{"formula": "Ta3NbCr2N6", "sg": "Pm, no. 6", "case": "nonmagnetic calculation", "xc": "vdW-DF-C09", "remark": "doubtful: it includes the strain energy of another functional's geometry", "energy referenced to the state obtained from a ferromagnetic (FM) initial guess [meV per Cr atom]": 97.79}
{"formula": "CrAu4", "sg": "I4/m, no. 87", "case": "nonmagnetic calculation", "xc": "WC", "remark": "doubtful: it includes the strain energy of another functional's geometry", "energy referenced to the state obtained from a ferromagnetic (FM) initial guess [meV per Cr atom]": 1223}
{"formula": "LiCaCrF6", "sg": "P-31c, no. 163", "case": "nonmagnetic calculation", "xc": "DFT (PBEsol)", "energy referenced to the state obtained from a ferromagnetic (FM) initial guess [meV per Cr atom]": 2162}
{"formula": "Hf2NbCr2C5", "sg": "R3m, no. 160", "case": "nonmagnetic calculation", "xc": "r2SCAN meta-GGA", "remark": "doubtful: it includes the strain energy of another functional's geometry", "energy referenced to the state obtained from a ferromagnetic (FM) initial guess [meV per Cr atom]": 525.4}
{"formula": "NiAs-type CrSb", "sg": "P63/mmc, no. 194", "case": "nonmagnetic calculation", "xc": "DFT (PBE)", "remark": "doubtful: it includes the strain energy of another functional's geometry", "energy referenced to the state obtained from a ferromagnetic (FM) initial guess [meV per Cr atom]": 542.5}
{"formula": "CrTaO4", "sg": "Pmn21, no. 31", "case": "nonmagnetic calculation", "xc": "PBE+U", "remark": "doubtful: it includes the strain energy of another functional's geometry", "energy referenced to the state obtained from a ferromagnetic (FM) initial guess [meV per Cr atom]": 2901}
{"formula": "spinel CdCr2O4", "sg": "Fd-3m", "case": "no spin", "xc": "PBE+U", "remark": "doubtful: it includes the strain energy of another functional's geometry", "energy referenced to the state obtained from a ferromagnetic (FM) initial guess [meV per Cr atom]": 3774}
{"formula": "inverse trirutile Cr2WO6", "sg": "P42/mnm", "case": "no spin", "xc": "DFT (PBE)", "remark": "doubtful: it includes the strain energy of another functional's geometry", "energy referenced to the state obtained from a ferromagnetic (FM) initial guess [meV per Cr atom]": 1003}
{"formula": "Cr3Te4", "sg": "C2/m, no. 12", "case": "ferromagnetic (010) planes stacked antiferromagnetically", "xc": "optB88-vdW", "remark": "doubtful: it includes the strain energy of another functional's geometry", "energy referenced to the state obtained from a ferromagnetic (FM) initial guess [meV per Cr atom]": 76.77}
{"formula": "LaCrGe3", "sg": "P63/mmc, no. 194", "case": "ferromagnetic (0001) planes stacked antiferromagnetically", "xc": "DFT-LDA", "remark": "doubtful: it includes the strain energy of another functional's geometry", "energy referenced to the state obtained from a ferromagnetic (FM) initial guess [meV per Cr atom]": 126.6}
{"formula": "CrF3", "sg": "R-3c", "case": "spins alternating (0001) planes", "xc": "PBEsol+U", "remark": "doubtful: it includes the strain energy of another functional's geometry", "energy referenced to the state obtained from a ferromagnetic (FM) initial guess [meV per Cr atom]": -2.09}
{"formula": "ScCrO3", "sg": "R3c, no. 161", "case": "nonmagnetic calculation", "xc": "DFT (PBE)", "energy referenced to the state obtained from a ferromagnetic (FM) initial guess [meV per Cr atom]": 1224}